Computed values

We ran r2SCAN with HSE06 band edges on a Cu vacancy in Cu3NbSe2S2 (Cmm2) (site 2a at 0 0 0, in the growth that favours it most) and found that its formation energy at the VBM for charge state 0 is 1.10 eV and its formation energy at the VBM for charge state -1 is 1.31 eV.